Task: estimate the r²SCAN result for a (110) film of Ti3W2Zn (≈9 Å thick, Ti → Zr substitution at the outermost Ti sites).
Answer: E_vac − EF 4.20 eV

Task: estimate the OFR2 result for a (001) film of MgLa3Al (~11 Å slab cut parallel to the {110} planes of the tetragonal parent structure).
Answer: density of states within about 0.2 eV of the Fermi energy 1.012 states/eV per atom

Task: estimate the LDA result for a sheet of monoclinic TaSnS4 (space group C2/m, monoclinic) (3 layers thick) (remark: doubtful).
Answer: E_vac − EF 5.96 eV

Task: estimate the MS0 result for a sheet of triclinic In2SiS3 (space group P-1, triclinic) (layer count 1).
Answer: computed direct band gap 2.582 eV

Task: estimate the GGA-PBEsol result for Zn_In in monoclinic Ag2In2Se3Te (space group C2, monoclinic) (1 of 8 replaced).
Answer: energy of substitution 0.41 eV

Q: What does HSE give for the (11-20) face of rhombohedral RbNbCl6 (space group R-3m, rhombohedral) (film thickness 4.8 Å)?
A: The CBM depth below vacuum is 4.74 eV.

Task: estimate the HSE result for the (11-20) face of hexagonal Ca2Zn2SiGe (space group P-6m2, hexagonal) (film thickness 4.2 Å).
Answer: computed electronic band gap 0.41 eV

Q: What does GGA-PBEsol give for neutral V_C (next to 5 Nb and 1 Ta) in tetragonal TaNbC2 (space group P4/nmm, tetragonal) (supercell of 32 atoms)?
A: The density of states within about 0.4 eV of the Fermi energy is 0.326 states/eV per atom.

Task: estimate the HSE12s result for the (001) face of tetragonal RhCo (space group I41/amd, tetragonal) (film thickness 12.9 Å).
Answer: density of states within about 0.2 eV of the Fermi energy 0.360 states/eV per atom, spin polarization around the Fermi energy -49.92 % and maximum local spin moment 2.592 μ_B

Q: What does r2SCAN+D3(BJ) give for a sheet of ZrPtSSe3 (space group Cm) (1 layer) (remark: doubtful)?
A: The valence band maximum below the vacuum level is 5.71 eV.

Task: estimate the GGA-PBEsol result for Nb_Ta in tetragonal La2TaIr3Si4 (space group P-4m2, tetragonal) (1 of 4 replaced).
Answer: energy of substitution -0.09 eV

Task: estimate the r2SCAN+SOC result for the (10-10) face of hexagonal Hf2Si (space group P-62m, hexagonal) (film thickness 6.3 Å).
Answer: density of states within about 0.2 eV of the Fermi energy 1.187 states/eV per atom

Task: estimate the r²SCAN result for a neutral C interstitial in B2 YIn (space group Pm-3m) (32-atom cell).
Answer: density of states within about 0.4 eV of the Fermi energy 0.505 states/eV per atom

Q: What does HISS give for a sheet of monoclinic Sn4PtS8Se2 (space group Cm, monoclinic) (2 layers thick)?
A: The computed direct band gap is 2.320 eV.

Task: estimate the HSE result for Nb5Sn (space group Cmmm) (remark: doubtful: it includes the strain energy of another functional's geometry).
Answer: ΔEf -0.17 eV atom⁻¹

Q: What does r²SCAN give for a (100) film of Rb3NiO2 (about 9 Å thick, with K for the outermost Rb)?
A: The E_vac − EF is 1.98 eV.